compound, space group, system, theory, remark, result, observed
monoclinic Hf2 O8 Pb1 Si1, "P2, No. 3", -, PBE, -, average electron effective mass 0.66 m_e, -
tetragonal Co1 F6 K2 Ni1, "P4/mmm, No. 123", -, WC, "doubtful: a missing or small moment may come from starting with too little spin, or none", mean atomic volume 12.4 Å³/atom, -
Ba3CaMn4F16, Cm, -, PBE+U, -, lattice parameter a 19.34 angstrom; lattice parameter b 4.222 angstrom; unit-cell parameter c 11.81 angstrom; lattice angle β of the conventional cell 126.3 °, -
ilmenite CdTiO3, R-3, +2% biaxial strain in the (0001) plane, PBEsol, -, lattice parameter a 5.346 angstrom; unit-cell parameter c 14.55 angstrom; calculated density 5.760 g cm⁻³; avg. NN distance r_NN 1.963 angstrom; distance from cadmium to the closest atom in its first coordination shell 2.236 angstrom; d_max from Cd to its first coordination shell 2.426 angstrom, "unstrained CdTiO3 (E2_2 (ilmenite type), R-3): a = 5.26, c = 14.94 Å; unstrained CdTiO3 (ilmenite, R-3): density 5.8 g/cm³"
cubic Ag1 Al1 Cd2, "F-43m, No. 216", -, PBE, -, "average DOS within approximately ±0.2 eV of the Fermi level 0.393 states/eV per atom; direction-averaged ω_p 8.796 eV; bulk resistivity × MFP, directional mean 7.912 10⁻¹⁶ Ω m²", -
anatase (TiO2), -, -2% biaxial strain in the (110) plane, PBEsol, doubtful, direction-averaged hole mass m_h (harmonic mean) 1.384 m_e, "unstrained TiO2 (anatase, I41/amd): hole mass 0.8 m_e"
trigonal Cd4 S2 Se1 Te1, "P3m1, No. 156", -, PBEsol, without LO-TO splitting, highest optical phonon frequency at Γ 285 cm⁻¹, -
trigonal ordered In0.25Ga0.75Se, "P3m1, No. 156", -1% biaxial strain in the (0001) plane, PBEsol+D3, -, average electron effective mass 0.10 m_e, -